{"formula": "Si2S3Se", "sg": "#42", "case": "at 12 gigapascals", "xc": "HSEsol", "density of states N(E) averaged over approximately E_F ± 0.2 eV [states/eV per atom]": 0.288}
{"formula": "BaPbSeTe", "sg": "#160", "xc": "HSE06", "calculated direct gap E_g,dir [eV]": 2.251}
{"formula": "HfZrTi6N8", "sg": "#69", "xc": "SevenNet-0 (machine-learned potential)", "mean atomic volume [A^3/atom]": 10.3}
{"formula": "PdPbBr6", "sg": "#166", "xc": "PBEsol+DMFT", "largest long-lived d-shell local moment in the paramagnetic state [μB]": 0.019, "max. instantaneous d moment [μB]": 0.978}
{"formula": "Ta7Cr", "sg": "#47", "xc": "PBEsol", "density of states N(E) averaged over approximately E_F ± 0.2 eV [states/eV per atom]": 1.104}
{"formula": "NbRu4Al3", "sg": "#65", "case": "(100) biaxial strain, ε = +0.8%", "xc": "r²SCAN", "mean atomic volume [A^3/atom]": 14.1}
{"formula": "Ni4AgSe8", "sg": "#216", "case": "uniaxial strain ε = +2.4% along [111]", "xc": "r2SCAN+rVV10", "density of states N(E) averaged over approximately E_F ± 0.4 eV [states/eV per atom]": 0.546, "elastic strain energy [meV atom⁻¹]": 2.241, "longitudinal stress in uniaxial tension (+) or compression (−) [GPa]": 1.579}
{"formula": "Co6Pd2Sn3Sb", "sg": "#25", "xc": "PBEsol+SOC", "calculated energy band gap [eV]": 0.00}
{"formula": "In3Al2P3Sb2", "sg": "#44", "case": "uniaxial strain ε = -0.5% along [100]", "xc": "GW (G0W0 from HSE06)", "calculated energy band gap [eV]": 1.36}
{"formula": "MgO", "sg": "#221", "case": "at 4 gigapascals", "xc": "DD-RSH-CAM", "calculated energy band gap [eV]": 6.03, "observed": "MgO (phase not stated) at ambient pressure: band gap 7.8 eV (bulk value, approximate)"}
{"formula": "Ta4Os2NiPdSn4", "sg": "I-4", "case": "+1.5% biaxial strain in the (001) plane", "xc": "r²SCAN", "mean atomic volume [A^3/atom]": 19.7}
{"formula": "Rb2CaPbBr6", "sg": "#225", "xc": "vdW-DF-cx", "electron effective mass m* [m0]": 0.43}
{"formula": "C6H4N2O", "sg": "#14", "xc": "rVV10", "remark": "doubtful", "electron effective mass m* [m0]": 4.55}
{"formula": "ZnAs2Te", "sg": "#160", "case": "(0001) biaxial strain, ε = +1%", "xc": "HSE06+D3", "calculated energy band gap [eV]": 0.91}
{"formula": "TaNbTe", "sg": "P4mm", "xc": "rVV10", "density of states N(E) averaged over approximately E_F ± 0.2 eV [states/eV per atom]": 0.789, "G_Hill [GPa]": 25.89, "aggregate Young's modulus Y (VRH) [GPa]": 68.87, "single-crystal elastic constant C11 [GPa]": 167.3, "single-crystal elastic constant C12 [GPa]": 72.44, "single-crystal elastic constant C13 [GPa]": 38.24}
{"formula": "ZrPdAuTl", "sg": "F-43m", "xc": "r²SCAN", "bulk modulus [GPa]": 137}
{"formula": "Ti3InN", "sg": "Pm-3m", "case": "-0.8% uniaxial strain along [001]", "xc": "HSE06", "calculated energy band gap [eV]": 0.00}
{"formula": "CsSnTe2", "sg": "#140", "xc": "PBEsol", "formation enthalpy [eV/atom]": -0.55}
{"formula": "A15 V3Al", "case": "(001) biaxial strain, ε = +1%", "xc": "SevenNet-l3i5 (machine-learned potential)", "elastic strain energy [meV atom⁻¹]": -10.85, "mean in-plane stress σ_∥ (positive = tensile) [GPa]": -3.784}
{"formula": "Ca2MnBiO6", "sg": "#12", "xc": "PBEsol", "density of states N(E) averaged over approximately E_F ± 0.2 eV [states/eV per atom]": 0.311, "degree of spin polarisation around E_F [%]": 29.55, "max. atomic spin moment m_s [μB]": 2.619}
{"formula": "Pd3Ni5", "sg": "#123", "xc": "AM05", "density of states N(E) averaged over approximately E_F ± 0.2 eV [states/eV per atom]": 1.681, "degree of spin polarisation around E_F [%]": -76.40, "max. atomic spin moment m_s [μB]": 0.750}
{"formula": "Ti2Nb2MoNi", "sg": "#99", "case": "(110) biaxial strain, ε = -3%", "xc": "HSE06", "density of states N(E) averaged over approximately E_F ± 0.2 eV [states/eV per atom]": 0.756}
{"formula": "Sn2Ge3SSe4", "sg": "#160", "xc": "r²SCAN", "directional harmonic mean hole mass ⟨1/m_h*⟩⁻¹ [m0]": 0.394}
{"formula": "PtNiCu3Al5", "sg": "#99", "xc": "r2SCAN+rVV10", "mean atomic volume [A^3/atom]": 12.9}